RPBE at r2SCAN's lattice run on diamond cubic Si in Fd-3m, S on Si's site next to Se on Si's site, charge +1, C3v symmetry finished: ⟨d(S–Si)⟩ (defect S, 3 neighbors, 64-site cell, 1 k-point) = 2.294 Å
HSE run on As vacancy in the interfacial region of pseudomorphic In0.5Al0.5As on In0.5Ga0.5As(001), 2.2 Å into the In0.5Al0.5As from interface 1, at a site bonded to 2 Al + 2 In (remark: one site in one model; one charge is only metastable; this method missed its lab check; includes rebonding) finished: position of the vertical +2 → +1 level above the top of the valence band of In0.5Ga0.5As = 0.12 eV, lattice relaxation energy following the vertical +2 → +1 transition = 0.71 eV, offset ΔQ of the potential energy minima in the configuration coordinate diagram, +2/+1 = 8.4 amu^½ Å
r²SCAN run on a-InGaO (In:Ga = 1:2), O atom (bonded to 2 In and 1 Ga; 2.92 Å from the defect) at an O vacancy holding two H (charge 0; as two H on metals; the missing O was bonded to 3 Ga; nearest metals Ga at 1.9 Å, Ga at 2.3 Å, Ga at 2.7 Å, Ga at 3.0 Å and Ga at 3.3 Å) (remark: not checked against measurements; a learned potential made the glass; includes a lasting rearrangement of the glass; with the core hole its sign may differ) finished: initial-state O 1s core-level binding energy shift relative to the O average in the defect-free film = -0.29 eV, initial-state chemical shift of the O 1s XPS binding energy from the same atom's defect-free value = -0.28 eV
HSE run on alpha-quartz GeO2 in P3121, N on O's site next to Y on Ge's site, charge 0, spin 1, about C1 symmetry, nucleus: Ge with 3 O at 1.74 Å and 1 N at 1.87 Å, 1.87 Å from the atom with the most spin finished: ⁷³Ge NQCC (eQV_zz/h) = -13.5 MHz, quadrupolar asymmetry parameter η_Q = 0.66, spin-up minus spin-down electron count in the atom's Voronoi cell = 0.005 electrons, site-projected net spin of s character (PAW sphere) = -0.013 electrons, p-projected spin magnetization within the atom's PAW sphere = -0.018 electrons, N_d↑ − N_d↓ in the atom's PAW sphere = 0.015 electrons
LAK on r2SCAN geometries run on a-InZnO (In:Zn = 1:3), O atom (bonded to 2 In and 2 Zn; 3.40 Å from the defect) at interstitial H (charge -1; as H on metal; nearest metals Zn at 1.6 Å, Zn at 2.4 Å, Zn at 2.4 Å, Zn at 2.7 Å and Zn at 3.2 Å) (remark: such values missed their lab check; a learned potential made the glass; usually not the lowest form at this charge; includes a lasting rearrangement of the glass) finished: NQCC C_Q for ¹⁷O = 2.44 MHz
RPBE on r2SCAN geometries run on bare α-Al2O3(0001), recoil ejection of O from the surface, kick 50° from the outward normal at a random open azimuth to the O atom, which has 3 O-Al bonds to the surface and lies 0.14 Å below the highest atom, 1.37 nm² cell at 0 K (remark: not checked against measurements) finished: frozen-geometry removal energy E_rem of neutral O = 8.45 eV
ωB97M-V/SMD//B3LYP-D4 run on combined attack of HF and H3O⁺ on a GeCl(OH)2-OGeH3 cluster representing GeO2 with Ge–O bond rupture in aqueous medium, 3 further explicit waters, etchant at 1 mol/L, its parts already together, associative path (remark: this method missed its lab check) finished: ΔG(separated reactants → reactant complex) at 25 °C = 19.3 kJ mol⁻¹
r²SCAN run on amorphous In-Ga-Zn oxide (In:Ga:Zn = 5:1:6), O atom (bonded to 1 Ga and 2 Zn; 3.64 Å from the defect) at an O vacancy holding two H (charge 0; as one H on metal and a hydroxyl; the missing O was bonded to 2 In and 1 Ga; nearest metals Ga at 1.9 Å, In at 2.3 Å, In at 2.5 Å, Zn at 3.2 Å and Zn at 3.8 Å) (remark: not checked against measurements; a learned potential made the glass; it may ionize in a larger cell; with the core hole its sign may differ) finished: initial-state O 1s core-level binding energy shift relative to the O average in the defect-free film = -0.46 eV, initial-state chemical shift of the O 1s XPS binding energy from the same atom's defect-free value = 0.18 eV